cubic intermetallic V6IrAu in Pm-3, Va_Au^×, 32-atom host supercell / OFR2 / electronic density of states near the Fermi level (within about 0.4 eV): 1.125 states/eV per atom
hexagonal intermetallic Hf3Pt2NiAl3(10-10) surface in P-62m, 12.2 Å thin film / HSE06 hybrid DFT / work function: 4.1 eV
monoclinic intermetallic Au4Cu5Zn in C2/m / r2SCAN meta-GGA / electronic density of states near the Fermi level (within about 0.2 eV): 0.273 states/eV per atom
rhombohedral intermetallic Sc4IrNiCu2 in R-3m, Va_Cu^×, 32-atom host supercell / HSEsol / electronic density of states near the Fermi level (within about 0.4 eV): 0.536 states/eV per atom